Computed values

## NaInSeTe (Cc), neutral Se vacancy, 32-atom cell, from the pure elements
r2SCAN+rVV10+SOC results
remark: doubtful: it includes the strain energy of another functional's geometry
formation energy E_f: 2.11 eV

## (101̄0)-oriented VMoP₂ surface (P3̄m1), 10.9 Å film
vdW-DF3-opt1 results
remark: doubtful: it includes the strain energy of another functional's geometry
surface formation energy: 1.99 J/m^2

## (101̄0)-oriented Li₄BaBi₂ surface (R3̄m), 7.0 Å film
DFT (LDA) results
remark: doubtful: the cells may differ in a second way, such as a distortion that only some of them made, so their differences needn't come from the stated change
valence band maximum below the vacuum level: 3.20 eV

## osmium disilicide (OsSi₂) (Cmce)
DFT-PBEsol results
calculated bandgap energy: 0.79 eV
observed: band gap = 1.4 eV (approximate, from intrinsic conduction, high-temperature resistivity)